Simulation summary

Ti3Ru2Ir (I4/mmm, #139) by r2SCAN -> lattice parameter a 4.351 Å, c-axis length 18.47 Å, mass per unit volume 10.22 g/cm^3, avg. NN distance r_NN 2.656 Å, shortest center-to-vertex distance in the Ti coordination polyhedron 2.648 Å, distance from titanium to the furthest atom in its first coordination sphere 3.106 Å